Within HSE06, Ag(AsF6)2 (No. 2) is found to have a theoretical least direct gap of 2.99 eV.